First-principles data

formula & space group & theory & E_form [eV/atom] \\
\hline
Co5Ir & P4/mmm & OFR2 & 0.07 \\